Computed values

Crystal	Space group	System	Method	Remark	Result	experiment
GaAl2P3	P3m1, no. 156	Hg-for-Ga substitution, substituted fraction x = 1/4	rev-vdW-DF2	-	theoretical maximum gap around the Fermi energy 1.268 eV; theoretical E_LUMO − E_HOMO 0.000 eV	-
Zn2HfGeO6	R3, no. 146	-	rSCAN	-	theoretical maximum gap around the Fermi energy 3.762 eV; theoretical E_LUMO − E_HOMO 3.762 eV	-
WMoS4	-	Se substituting for S (next to 1 Mo and 2 W) in a sheet, 1 in 24	HSE06 hybrid DFT	-	theoretical maximum gap around the Fermi energy 2.404 eV; theoretical E_LUMO − E_HOMO 2.404 eV	-
Ge2SiN4	I-42d, no. 122	B-for-Si substitution, substituted fraction x = 1/4	DFT (PBE)	-	theoretical maximum gap around the Fermi energy 2.203 eV; theoretical E_LUMO − E_HOMO 0.000 eV	-
ordered Sn0.2Ge0.8S0.2Te0.8	Cm, no. 8	neutral Sn antisite on the Ge site (site 4 of 4), periodic cell with 30 atoms	HSE06@PBE	doubtful: the k-points may have missed a band edge, or a crossing of bands	theoretical maximum gap around the Fermi energy 0.974 eV; theoretical E_LUMO − E_HOMO 0.974 eV	-
MgZn2S3	P3m1, no. 156	neutral S-site vacancy (next to 4 Zn), periodic cell with 24 atoms	PBE0	-	theoretical maximum gap around the Fermi energy 3.052 eV; theoretical E_LUMO − E_HOMO 3.052 eV	-
ordered Hf0.6Zr0.4S0.6Se1.4	P3m1, no. 156	neutral Se antisite on the S site (site 3 of 3), periodic cell with 45 atoms	HSE06@PBE	-	theoretical maximum gap around the Fermi energy 1.060 eV; theoretical E_LUMO − E_HOMO 1.060 eV	-
ordered Sc0.5In0.5N	P3m1, no. 156	O-for-N substitution (site 4 of 6), substituted fraction x = 1/18	HSE06 hybrid DFT	doubtful: the moment doesn't fit the electron count, so bands are partly filled on this k-mesh	theoretical maximum gap around the Fermi energy 2.144 eV; theoretical E_LUMO − E_HOMO 0.000 eV; net μ_spin per cell 0.778 μB; largest atomic spin magnetic moment 0.059 μB	-
BaSi6N8O	Imm2	neutral Si interstitial, 32-atom cell	HSE06@PBE	-	theoretical maximum gap around the Fermi energy 1.916 eV; theoretical E_LUMO − E_HOMO 1.916 eV	-
ordered In0.5Ga0.25Al0.25P	Pmm2, no. 25	neutral Ga self-interstitial, periodic cell with 32 atoms	r2SCAN meta-GGA	-	theoretical maximum gap around the Fermi energy 0.957 eV; theoretical E_LUMO − E_HOMO 0.000 eV	undoped In0.5Ga0.25Al0.25P (alloy, F-43m): band gap = 2.25 eV (disordered alloy, at direct-indirect crossover composition)
InGaAlAs3	Cm, no. 8	-	BLYP	-	theoretical maximum gap around the Fermi energy 0.802 eV; theoretical E_LUMO − E_HOMO 0.802 eV	-
LaYO3	P3m1, no. 156	neutral O-site vacancy (12-fold site), periodic cell with 30 atoms	HSE06 hybrid DFT	-	theoretical maximum gap around the Fermi energy 3.434 eV; theoretical E_LUMO − E_HOMO 1.722 eV	-